Simulation summary

Within harmonic transition-state theory on rev-vdW-DF2, the reaction MoO2Cl2* → MoO2Cl* + Cl* on Mo(321) precovered with 7.2 CH3 per nm² (1.11 nm² cell) (remark: this method missed its lab check on clean surfaces' barriers; the barrier may be too high, as the path starts above the reactants' lowest state; the layer rearranges into a higher form than its reference, and a lower one may exist; the search may have missed a lower arrangement of the layer; no saddle was found on the path; may be too fast, as any rise to the separated fragments isn't counted) is found to have a log₁₀ of the reaction probability per gas-surface collision at 300 °C, without blocking by the layer of 0.0.
the reaction N2H4* → 2 NH2* on Ru(0001) precovered with 1.3 chd per nm² (1.59 nm² cell, chd: 1,3-cyclohexadiene) was studied in harmonic transition-state theory on rev-vdW-DF2 (remark: this method missed its lab check on clean surfaces' barriers; the search may have missed a lower arrangement of the layer; any barrier to entering the layer is left out), where its log₁₀ of the reaction probability per gas-surface collision at 300 °C, without blocking by the layer equals 0.0.
Within harmonic transition-state theory on rev-vdW-DF2, the surface reaction Ir(hfac)(CO)2* -> Ir(hfac)(CO)* + CO* over the (211) facet of Ir precovered with 4.4 Al per nm² (1.82 nm² cell, hfac: hexafluoroacetylacetonate) (remark: this method missed its lab check on clean surfaces' barriers; may be too fast, as any rise to the separated fragments isn't counted) is found to have a log10 of the reaction probability per incident gas molecule at 300 °C of 0.0.